{"formula": "NiAl", "sg": "Pm-3m", "case": "(2 -1 1) surface, unreconstructed, vicinal to Al-ended (100), lowest-energy edge termination in PBEsol at midway chemical potentials, whose least coordinated atom is Al with 6 neighbours, stoichiometric", "xc": "RPBE on rescaled PBEsol geometries", "remark": "not checked against measurements", "γ_surf (chemical potentials midway between the pure elements' limits) [J m⁻²]": 1.84}